DFT results

gas-phase reaction AlH2(iPr) → AlH + C3H8 by PBE0-D3(BJ) → magnitude of the imaginary vibrational frequency at the first-order saddle point 888 1/cm, d_TS(Al-H), breaking bond 1.589 Å, d_TS(Al-C), breaking bond 2.359 Å, transition-state C-H bond length (bond being formed) 1.831 Å
(0001) surface of β-Si3N4 bearing 6.0 NH2 and 6.0 NH per square nanometer, band of the skeletal bend at N bonded to two C and Hf (mixed with the skeletal bend at Hf bonded to five N; 3 modes per cell) at the reacting site after the step N-H* + Hf(NEtMe)4 → N-Hf(NEtMe)3* + HNEtMe, computational cell 1.5 nm² in area by r2SCAN+rVV10 (remark: not checked against measurements; the product may have lower forms) → per-cell infrared absorption intensity for light polarized normal to the surface 4.2 km/mol